First-principles data

2H-SnS2 (P-3m1)
functional: r2SCAN+D3(BJ)
E_form: -0.6 eV atom⁻¹
experiment: formation enthalpy -167.4 kJ/mol (298 K)

KLaHfPbO₆ (F-43m, No. 216)
functional: DFT-r2SCAN
remark: doubtful: it includes the strain energy of another functional's geometry
E_form: -2.6 eV atom⁻¹

IrPd₃Si₄ (iridium palladium silicide) (P4mm, No. 99)
functional: DFT-PBE
E_form: -0.5 eV atom⁻¹

ordered GaAs₀.₂₅Sb₀.₇₅ (Amm2, No. 38), ordering with Amm2 symmetry, 42% of pairs unlike
functional: MACE-MPA-0 (machine-learned potential)
E_form: -0.2 eV atom⁻¹

BaPbSn₂O₆ (barium lead tin oxide) (P4/nbm, No. 125)
functional: DFT-PBE
E_form: -1.8 eV atom⁻¹

Li₂Ag₄S₃ (lithium silver sulfide) (P-3m1, No. 164)
functional: DFT (LDA)
E_form: -0.4 eV atom⁻¹

V₂WP₃ (vanadium tungsten phosphide) (P-62c, No. 190)
functional: DFT-r2SCAN
remark: doubtful
E_form: -0.7 eV atom⁻¹

Cr3Te4, sheet
functional: DFT-PBEsol
E_form: 0.0 eV atom⁻¹

ordered InTe₀.₂₅Se₀.₅S₀.₂₅ (P3m1, No. 156)
functional: PBE+D3
E_form: -0.5 eV atom⁻¹

TaAl2 (Fm-3m)
functional: AM05
E_form: 0.7 eV atom⁻¹

Y-Fe-Co-Sn compound YFe₄Co₂Sn₆ (Immm, No. 71)
functional: DFT-PBE
E_form: -0.1 eV atom⁻¹

Pb₂AlTaO₆ (lead aluminum tantalum oxide) (P4/mmm, No. 123)
functional: DFT-PBE
remark: doubtful: it includes the strain energy of another functional's geometry
E_form: -2.2 eV atom⁻¹

BaSrNbPbO₆ (Pmmm, No. 47)
functional: optB88-vdW
remark: doubtful: it includes the strain energy of another functional's geometry
E_form: -2.7 eV atom⁻¹

ordered Ge₀.₅Sn₀.₅S₀.₅Te₀.₅ (R3m, No. 160)
functional: DFT-PBE
E_form: -0.2 eV atom⁻¹

ordered CuIn₀.₅Ga₀.₅O₂ (P-6m2, No. 187)
functional: DFT-PBE
E_form: -1.2 eV atom⁻¹

Fe-Co-Pd-Ni compound FeCo₂PdNi₄ (P-4m2, No. 115)
functional: MACE-MPA-0 (machine-learned potential)
E_form: 0.0 eV atom⁻¹

CuCsClI (P4/mmm, No. 123)
functional: DFT-PBEsol
E_form: -0.5 eV atom⁻¹

In₂B₃P₅ (Imm2, No. 44)
functional: r2SCAN+rVV10
remark: doubtful: it includes the strain energy of another functional's geometry
E_form: -0.1 eV atom⁻¹

Sn2Re2SeTe7 (P3m1)
functional: rVV10
E_form: 0.2 eV atom⁻¹

BaMnCoAs₂ (barium manganese cobalt arsenide) (I-4m2, No. 119)
functional: DFT-r2SCAN
remark: doubtful: it includes the strain energy of another functional's geometry
E_form: -0.7 eV atom⁻¹

TiNbRu4Al2 (P4/mmm)
functional: WC
E_form: -0.7 eV atom⁻¹

Pb2STe (R-3m)
functional: DFT-PBEsol
E_form: -0.4 eV atom⁻¹

Ca₂ScNbO₆ (calcium scandium niobium oxide) (Pmm2, No. 25)
functional: DFT-r2SCAN
remark: doubtful: it includes the strain energy of another functional's geometry
E_form: -3.2 eV atom⁻¹

Ga5AlN5Sb (Cm)
functional: SevenNet-l3i5 (machine-learned potential)
E_form: -0.2 eV atom⁻¹

ordered Ba₀.₅Ca₀.₅ZrO₃ (Fm-3m, No. 225)
functional: MACE-MPA-0 (machine-learned potential)
E_form: -3.3 eV atom⁻¹

TlCuMnN₂ (thallium copper manganese nitride) (P-4m2, No. 115)
functional: BLYP
E_form: 0.1 eV atom⁻¹

Ca₃NAs (Pnma, No. 62)
functional: DFT-PBEsol
E_form: -1.2 eV atom⁻¹

Ge₂PbSiN₄ (I-4, No. 82)
functional: PET-OMAD-S (machine-learned potential)
E_form: -0.1 eV atom⁻¹

ordered Hf₀.₅Zr₀.₅O₂ (P2₁/c, No. 14)
functional: DFT-r2SCAN
E_form: -3.8 eV atom⁻¹

TmEuB₁₂ (thulium europium boride) (P4/mmm, No. 123)
functional: PBE+U
E_form: -0.4 eV atom⁻¹

CsK₂V₂F₉ (cesium potassium vanadium fluoride) (P6₃/mmc, No. 194)
functional: PBE+U
E_form: -3.2 eV atom⁻¹

PtNiSi (platinum nickel silicide) (Amm2, No. 38)
functional: DFT-r2SCAN
remark: doubtful: it includes the strain energy of another functional's geometry
E_form: -0.6 eV atom⁻¹